compound & symmetry & functional & remark & result \\
\hline
SrPtIn$_2$ & No. 63 & r2SCAN meta-GGA & - & magnitude of e²qQ/h at the In site 170 MHz; highest In NQR frequency 28.2 MHz \\
V$_2$Pt$_9$Zn & No. 123 & r2SCAN meta-GGA & - & shear modulus of elasticity 103 GPa; elastic modulus 271 GPa; lateral contraction ratio ν 0.32; ρ 18 g cm⁻³; K 249 GPa; universal anisotropy 0.18 \\
Ni$_6$AlGe & No. 123 & r2SCAN meta-GGA & - & interband ε$_2$ at 0.5 eV 30; interband ε$_2$ at 0.75 eV 69; interband ε$_2$ at 1 eV 73; interband ε$_2$ at 1.25 eV 62; interband ε$_2$ at 1.5 eV 48; interband ε$_2$ at 2 eV 26 \\
Ba2LaBiO6 & P21/c & r2SCAN meta-GGA & - & mean atoms-in-molecules (AIM) charge on Ba 1.59 e; mean atoms-in-molecules (AIM) charge on La 2.11 e; mean atoms-in-molecules (AIM) charge on Bi 2.57 e; mean atoms-in-molecules (AIM) charge on O -1.31 e \\
C$_{10}$H$_{10}$Na$_2$O$_8$S$_2$ & No. 14 & r2SCAN+rVV10 & - & average Bader volume of Na 8.7 Å3; average Bader volume of H 4.4 Å3; average Bader volume of C 10.8 Å3; average Bader volume of O 17.9 Å3; average Bader volume of S 5.2 Å3 \\
Hf3Pd2CuZn3 & P-62m & r2SCAN meta-GGA & - & incompressibility 145 GPa \\
Ag5Au & Cmmm & r2SCAN meta-GGA & metallic, and in good metals electrons carry most of the heat & Pugh's ratio B/G 3.76; v$_l$ 3.57 km/s; transverse wave speed c$_T$ 1.58 km/s; Debye-averaged speed of sound 1.78 km/s; Debye temperature θ$_D$ 205 K; minimum phonon thermal conductivity 0.56 W/(m·K) \\
SrMgAl & Pnma & r2SCAN meta-GGA & - & interband ε$_2$ at 0.5 eV 44; interband ε$_2$ at 0.75 eV 36; interband ε$_2$ at 1 eV 28; interband ε$_2$ at 1.25 eV 21; interband ε$_2$ at 1.5 eV 31; interband ε$_2$ at 2 eV 16 \\